r2SCAN+rVV10 predicts that tetragonal SrGaAlSe₄ (P4/nbm) has a formation enthalpy of -1.3 eV atom⁻¹. r2SCAN predicts that a (110) surface slab of Cs₂LiFeCl₆ (roughly 14 Å in thickness, outermost Cl sites occupied by F) has an ionization potential (IP) of 6.6 eV. PET-OMat-S (machine-learned potential) gives Nb3Ir5 (Amm2) a cell volume per atom of 16 Å³/atom. r2SCAN predicts that As substituting for Si (next to 3 Ge, 3 Mo, 2 Si and 2 Ta) in TaMo3Ge4Si4 (Pm) (1 in 8) has a unit cell dimension a of 6.263 Å, a b-axis lattice constant of 3.415 Å, a cell length c of 8.565 Å, an avg. dopant–NN distance (10 neighbors) of 2.773 Å and a ΔV_atom/V_atom of 0.713 %. r2SCAN predicts that the (001) surface of monoclinic FeTeO₃F (P2₁/c) (18.5 Å thick) (remark: not the ground state) has a magnetization M of 0.8 Bohr magnetons per atom. HISS predicts that a 2D sheet of trigonal nickel perrhenate (P-3m1) (2-layer-thick film) has a calculated bandgap of 5.8 eV. mBEEF gives tetragonal TiV₂Co₉ (P4/mmm) a D(E) averaged from about 0.4 eV below to about 0.4 eV above E_F of 0.732 states/eV per atom. SCAN+rVV10 gives sulfur replacing oxygen (6-fold site) in hexagonal lanthana (sublattice concentration 1/18) (remark: doubtful: it includes the strain energy of another functional's geometry) an energy of substitution of 2.1 eV.